the aqueous reaction H3PO4 + GaCl2(PH2)(H2O) → P(O)(OH)2(OGaCl2(H2O)) + PH3, undissociated molecules at 1 mol/L in pure water, no explicit solvent
functional: LC-ωPBE-D3(BJ)/SMD//B3LYP-D4
remark: checked against only a few measurements
ΔG at 25 °C: -43.0 kJ mol⁻¹